layered hexagonal (held flat) AlN with Mg on 8.33% of the cation sites and O on 8.33% of the anion sites (stress-free, one quasi-random Al44Mg4N44O4 cell) was studied in r2SCAN (remark: not checked against measurements), where its energy relative to the wurtzite phase equals 189.2 meV per formula unit.

Within HSE06 on r2SCAN+rVV10 geometries, Zn+Zr co-substituted rocksalt AlN (cation-site fractions: 16.7% Zn, 16.7% Zr) (σ = 0, single SQS configuration, Al32Zn8Zr8N48) (remark: the same calculation in r2SCAN+rVV10 missed its lab check) is found to have an energy relative to the wurtzite phase of 266.3 meV per formula unit.

Within PBEsol, rock salt Al0.67Sc0.33N with Mg on 4.17% of the cation sites and O on 4.17% of the anion sites (stress-free, one quasi-random Al30Sc16Mg2N46O2 cell) (remark: the same calculation in r2SCAN+rVV10 missed its lab check) is found to have an energy relative to the wurtzite phase of 23.1 meV per formula unit.

Ca+Zr co-substituted rocksalt AlN (cation-site fractions: 25% Ca, 25% Zr) (σ = 0, single SQS configuration, Al24Ca12Zr12N48) was studied in LDA (remark: the same calculation in r2SCAN+rVV10 missed its lab check), where its energy relative to the wurtzite phase equals 13.3 meV per formula unit.

rock salt-type Ga0.75Sc0.25N:In (16.7% of cations) (σ = 0, single SQS configuration, Ga28Sc12In8N48) was studied in HSE06 on r2SCAN+rVV10 geometries (remark: the same calculation in r2SCAN+rVV10 missed its lab check), where its energy relative to the wurtzite phase equals 491.9 meV per formula unit.

layered hexagonal (held flat) AlN with compensating vacancies on 2.08% of the cation sites and compensating vacancies on 2.08% of the N sites (variable-cell relaxation to zero stress, Al47N47 supercell) was studied in r2SCAN+rVV10 (remark: not checked against measurements), where its energy relative to the wurtzite phase equals 164.8 meV per formula unit.

Within r2SCAN+rVV10, layered hexagonal (held flat) Al0.75Sc0.25N with B on 12.5% of the cation sites (stress-free, one quasi-random Al30Sc12B6N48 cell) (remark: not checked against measurements) is found to have an energy relative to the wurtzite phase of 189.7 meV per formula unit.

Within r2SCAN, rock salt AlN with Mg on 4.17% of the cation sites and V on 2.08% of the cation sites (stress-free, one quasi-random Al45Mg2VN48 cell) (remark: the same calculation in r2SCAN+rVV10 missed its lab check) is found to have an energy relative to the wurtzite phase of 311.6 meV per formula unit.

magnesium and hafnium co-doped GaN, hexagonal BN-like polymorph with planarity enforced, 4.17% and 4.17% of cation sites respectively (σ = 0, single SQS configuration, Ga44Mg2Hf2N48) was studied in r2SCAN (remark: not checked against measurements), where its energy relative to the wurtzite phase equals 423.5 meV per formula unit.

Ca-Ti codoped zincblende AlN with 25% and 25% of the cations replaced, respectively (σ = 0, single SQS configuration, Al24Ca12Ti12N48) was studied in r2SCAN (remark: not checked against measurements), where its energy relative to the wurtzite phase equals 153.4 meV per formula unit.

Within r2SCAN, rock salt-type GaN:Yb (4.17% of cations) (σ = 0, single SQS configuration, Ga46Yb2N48) (remark: the same calculation in r2SCAN+rVV10 missed its lab check) is found to have an energy relative to the wurtzite phase of 873.6 meV per formula unit.

zincblende AlN with 16.7% La cation substitution (σ = 0, single SQS configuration, Al40La8N48) was studied in LDA (remark: not checked against measurements), where its energy relative to the wurtzite phase equals -45.2 meV per formula unit.

Ca+Hf co-substituted rocksalt AlN (cation-site fractions: 25% Ca, 25% Hf) (σ = 0, single SQS configuration, Al24Ca12Hf12N48) was studied in r2SCAN (remark: the same calculation in r2SCAN+rVV10 missed its lab check), where its energy relative to the wurtzite phase equals 115.2 meV per formula unit.

calcium and tantalum co-doped AlN, hexagonal BN-like polymorph with planarity enforced, 8.33% and 4.17% of cation sites respectively (σ = 0, single SQS configuration, Al42Ca4Ta2N48) was studied in LDA (remark: not checked against measurements), where its energy relative to the wurtzite phase equals 142.7 meV per formula unit.

Within HSE06 on r2SCAN+rVV10 geometries, cubic rocksalt (B1) GaN doped with hafnium on 6.25% of the cation sites, charge-balanced by vacancies on 2.08% of the cation sites (σ = 0, single SQS configuration, Ga44Hf3N48) (remark: the same calculation in r2SCAN+rVV10 missed its lab check) is found to have an energy relative to the wurtzite phase of 780.3 meV per formula unit.

layered hexagonal phase of GaN with a scandium cation fraction of 66.7%, constrained to stay flat (σ = 0, single SQS configuration, Sc32Ga16N48) was studied in r2SCAN+rVV10 (remark: not checked against measurements), where its energy relative to the wurtzite phase equals 9.6 meV per formula unit.